{"formula": "hexagonal lithium aluminum carbide LiAlC", "sg": "P6₃mc, no. 186", "xc": "HSE06+D3", "total magnetic moment per atom [μB/atom]": 0.00}